At the PBE level, a neutral B vacancy (site 3 of 3) in MoB2 [P63/mmc] (48-atom cell) shows a mean outward shift of the defect site's first shell of neighbours of -0.067 Å and a largest shift of a host atom of 0.067 Å.
According to PBEsol, a neutral Hg vacancy in HgSe [I-4m2] (under -0.75% of biaxial strain in the (001) plane, 32-atom cell) has a mean outward shift of the defect site's first shell of neighbours of -0.274 Å and a largest shift of a host atom of 0.274 Å.
According to r²SCAN, a neutral N vacancy (site 3 of 5) in In2Ga3N5 [Cm] (30-atom cell) has a mean outward shift of the defect site's first shell of neighbours of -0.102 Å and a largest shift of a host atom of 0.167 Å.
At the PBE level, a neutral In vacancy (next to 1 As and 3 Sb) in In2AsSb [P3m1] (36-atom cell) shows a mean outward shift of the defect site's first shell of neighbours of -0.477 Å and a largest shift of a host atom of 0.523 Å.
According to PBE, a neutral tantalum monovacancy (V_{Ta}) (12-fold site) in tetragonal Ta3B2 [P4/mbm] (supercell of 30 atoms) has a mean outward shift of the defect site's first shell of neighbours of -0.028 Å and a largest shift of a host atom of 0.069 Å.
At the r2SCAN+D3(BJ) level, a neutral chlorine antisite on the iodine site (Cl_{I}) in rhombohedral Cd2I3Cl [R-3m] (supercell of 24 atoms) shows a mean outward shift of the defect site's first shell of neighbours of -0.045 Å and a largest shift of a host atom of 0.128 Å.
At the PBEsol level, a neutral oxygen monovacancy (V_{O}) (next to 4 Mg and 2 Zn) in monoclinic ZnMg4O5 [C2/m] (supercell of 30 atoms) shows a mean outward shift of the defect site's first shell of neighbours of -0.047 Å and a largest shift of a host atom of 0.320 Å.
According to PBE, a neutral indium monovacancy (V_{In}) in tetragonal GaInAg2S4 [I-4] (supercell of 32 atoms) has a mean outward shift of the defect site's first shell of neighbours of -0.069 Å and a largest shift of a host atom of 0.227 Å.
According to PBEsol, a neutral arsenic monovacancy (V_{As}) (site 3 of 4) in rhombohedral Al3In2As4Sb [R3m] (supercell of 30 atoms) has a mean outward shift of the defect site's first shell of neighbours of -0.332 Å and a largest shift of a host atom of 0.422 Å.
At the PBEsol level, a neutral Sb vacancy in InGaSbBi [R3m] (28-atom cell) shows a mean outward shift of the defect site's first shell of neighbours of -0.748 Å and a largest shift of a host atom of 2.955 Å.
At the PBE+D3(BJ) level, a neutral Bi vacancy (5-fold site) in beta-BiI [C2/m] (24-atom cell) shows a mean outward shift of the defect site's first shell of neighbours of -0.116 Å and a largest shift of a host atom of 1.280 Å.
At the r²SCAN level, a neutral copper antisite on the ruthenium site (Cu_{Ru}) in rhombohedral Al4CuRu [R-3m] (supercell of 24 atoms) shows a mean outward shift of the defect site's first shell of neighbours of 0.022 Å and a largest shift of a host atom of 0.033 Å.
At the r²SCAN level, a neutral niobium antisite on the iridium site (Nb_{Ir}) in A15 IrNb3 (supercell of 32 atoms) shows a mean outward shift of the defect site's first shell of neighbours of 0.021 Å and a largest shift of a host atom of 0.021 Å.
According to PBE, a neutral In vacancy in InGaS3 [R3c] (30-atom cell) has a mean outward shift of the defect site's first shell of neighbours of -0.077 Å and a largest shift of a host atom of 0.795 Å.
According to PBEsol, a neutral Pt-on-Li antisite in LiPtF6 [R-3] (32-atom cell) has a mean outward shift of the defect site's first shell of neighbours of 0.016 Å and a largest shift of a host atom of 0.157 Å.
According to r²SCAN, a neutral chromium monovacancy (V_{Cr}) in rhombohedral FeCrO3 [R-3] (supercell of 40 atoms) has a mean outward shift of the defect site's first shell of neighbours of 0.166 Å and a largest shift of a host atom of 0.212 Å.
At the PBEsol level, a neutral oxygen monovacancy (V_{O}) (next to 2 Ti) in monoclinic TiBaO3 [Pm] (supercell of 30 atoms) shows a mean outward shift of the defect site's first shell of neighbours of 0.104 Å and a largest shift of a host atom of 0.116 Å.
According to PBE, a neutral In vacancy in InGa2AlO6 [R3] (40-atom cell) has a mean outward shift of the defect site's first shell of neighbours of 0.113 Å and a largest shift of a host atom of 0.376 Å.
According to r²SCAN, a neutral tantalum monovacancy (v_{Ta}) in tetragonal VTa2C3 [I4/mmm] (supercell of 30 atoms) has a mean outward shift of the defect site's first shell of neighbours of 0.039 Å and a largest shift of a host atom of 0.175 Å.
According to PBE, a neutral oxygen monovacancy (V_{O}) in cubic NbTaK2O6 [Fm-3m] (supercell of 30 atoms) has a mean outward shift of the defect site's first shell of neighbours of 0.096 Å and a largest shift of a host atom of 0.109 Å.
According to PBE, a neutral zirconium monovacancy (V_{Zr}) (next to 6 N) in tetragonal Zr2CN [P4/mmm] (supercell of 48 atoms) has a mean outward shift of the defect site's first shell of neighbours of 0.096 Å and a largest shift of a host atom of 0.115 Å.
At the PBEsol level, a neutral Mg vacancy (site 1 of 3) in MgZnO2 [Cm] (24-atom cell) shows a mean outward shift of the defect site's first shell of neighbours of 0.222 Å and a largest shift of a host atom of 0.356 Å.
At the PBEsol level, a neutral Mo vacancy in WMo2C3 [P-6m2] (24-atom cell) shows a mean outward shift of the defect site's first shell of neighbours of 0.087 Å and a largest shift of a host atom of 0.094 Å.
According to PBEsol, a neutral Al vacancy (10-fold site) in RuCoAl4 [R-3m] (24-atom cell) has a mean outward shift of the defect site's first shell of neighbours of -0.093 Å and a largest shift of a host atom of 1.013 Å.